Calculated properties

We ran rev-vdW-DF2 with spin-orbit coupling on 6-layer MoS2 in AbA BcB CaC BcB CaC AbA stacking (stacking listed bottom to top, anions in uppercase) (remark: not checked against measurements) and found that its layer 5 contribution to the CBM (layers counted from the bottom) is 10 % and its layer 6 contribution to the CBM (layers counted from the bottom) is 2 %.
We ran r²SCAN+rVV10 on a C atom (in C10H9Co2O4; bonded to O and Co; one of 2 alike) of reacted dicobalt hexacarbonyl tert-butylacetylene (split into C10H9Co2O4 (on Ir), 2 × CO (on Ir) and H (on Ir)) on bare Ir(111) (coverage 0.63 per nm²) (remark: other products may be lower) and found that its d(C–O) is 1.14 angstrom, its d(C–Co) is 1.74 angstrom and its vertical distance above the highest heavy atom of the adsorbate-free surface is 3.8 angstrom.
We ran DLPNO-CCSD(T)/CBS//B3LYP-D4 plus ωB97M-V/SMD solvation on the cleavage of the Si–Si bond in the Si cluster model Si(OH)3-SiH2SiH3 by aqueous F⁻ (extra explicit waters: 3, etchant: 1 M, mechanism: associative) (remark: this method missed its lab check) and found that its G_rel of the product complex (25 °C, reference: infinitely separated reactants) is -80.1 kJ/mol.
When a vacant Si site in MoSi2 (space group I4/mmm, #139) is calculated with DFT-PBEsol (remark: the same calculation in r2SCAN missed its lab check on diffusion in compounds), the basal-plane migration energy is 0.58 eV and the activation energy for migration along [001] is 1.17 eV.
We ran harmonic transition-state theory on r²SCAN+rVV10//rev-vdW-DF2 on the reaction (Cp)* → cyclo[CCHCHCHCH]* + H* on Co/Si-terminated CoSi(100) precovered with 15.4 Si per nm² (1.17 nm² cell) (remark: the same calculation in rev-vdW-DF2 missed its lab check on clean surfaces' barriers; the surface itself rearranges; the layer rearranges into a higher form than its reference, and a lower one may exist; the slab's lower magnetic state isn't used) and found that its log₁₀ of the forward rate constant k_f (s⁻¹) at 200 °C is -4.0, its log₁₀ of the forward rate constant k_f (s⁻¹) at 300 °C is -0.9, its log₁₀ of the forward rate constant k_f (s⁻¹) at 400 °C is 1.4 and its common logarithm of the rate constant of the back reaction in s⁻¹ per site, at 300 °C and unit coverages is 0.2.
We ran r²SCAN molecular dynamics on the recoil ejection of AlF from the surface of initially clean Al(111) surface with F at a coverage of 3.6 × 10¹⁴ cm⁻² (outward-normal kick to the whole AlF group incl. shared ligands, 8 Al-Al and 1 F-Al bonds to the surface, Al 3.72 Å below the highest atom, 0.83 nm² cell, 0 K, single trajectory at 4.942 eV recoil) and found that its normal translational energy of AlF at t = 13.07 fs is 4.31 eV, its normal translational energy of AlF at t = 23.79 fs is 3.30 eV, its normal translational energy of AlF at t = 39.96 fs is 2.03 eV, its normal translational energy of AlF at t = 57.89 fs is 1.32 eV, its normal translational energy of AlF at t = 84.41 fs is 0.74 eV and its normal translational energy of AlF at t = 113.47 fs is 0.46 eV.
When interstitial-type O defect near the boundary of non-crystalline HfO2 on non-crystalline InGa3Zn2O8 (0.4 Å into the amorphous InGa3Zn2O8 from interface 2, bonded to 1 Ga + 1 Hf + 1 O at charge 0, bonded to 1 Ga + 2 Hf + 1 Zn at charge -2) is calculated with DFT-r2SCAN (remark: one site in one model; the same calculation in HSE06 missed its lab check), the effective correlation energy U_eff at charge state -1 is -0.36 eV.
When the etch step CH3Cl(g) → CH3 (on 1 Au) + Cl (on 3 Au) (CH3Cl breaking its C-Cl bond) on bare Au(111) surface (1.16 nm^2 surface supercell) is calculated with r²SCAN+rVV10 (remark: not checked against measurements), the pre-reaction adsorption energy, negative for a bound state is -0.42 eV and the ΔE_rxn (separated reactants → product) is -0.43 eV.
When the complex formed by a substitutional As atom and a substitutional S atom in diamond cubic Si (space group Fd-3m, #227) (charge 0, spin 1/2, about Cs symmetry, nucleus: Si with 4 Si at 2.35 to 2.36 Å, 3.84 Å from the atom with the most spin, mean of 2 alike) is calculated with DFT-HSE06 (remark: the cell is far too small for this state; the isotropic part lacks core polarization), the ²⁹Si Fermi contact term is -19.7 MHz and the anisotropic part b of the silicon-29 hyperfine interaction (where A∥ = a + 2b) is -0.67 MHz.
When the reaction CoCl2* + CO(g) → CoCl2(CO)* at a top Co atom (originally bonded to 5 O) on adsorbate-free CoO(100) (1.42 nm^2 surface supercell) is calculated with RPBE//r²SCAN+rVV10 (remark: not checked against measurements; a state may be metastable; another spin state is close in energy; its electronic state is in doubt), the ligand-uptake reaction energy is -0.92 eV.
We ran DFT-r2SCAN on a vanadium dopant on a Hf site in zircon-type HfO4Si (most stable geometry for each charge state) (remark: the supercell may bias an open shell's anisotropy; not checked against measurements) and found that its lowest principal value of the force dipole tensor at defect charge q = 0 (positive when it dilates the crystal) is -11.8 eV, its middle principal value of the elastic dipole tensor P_ij at q = 0 (positive = expands the crystal) is -9.8 eV and its largest principal value of the elastic dipole tensor in charge state 0 (positive for lattice expansion) is -9.8 eV.
We ran r²SCAN+rVV10 on a Pca2_1 HfO2 (101) slab in vacuum (8 cation layers) (polar along c, peroxide formed by adding 3 O to each face of the 36 Å² cell) (remark: not checked against measurements; the k-mesh can miss a band edge) and found that its ionization energy I at the face with positive polarization charge is 5.19 eV, its electron affinity E_vac − E_C on the side with negative bound polarization charge is 5.58 eV and its theoretical energy gap (counting any surface states) is 1.80 eV.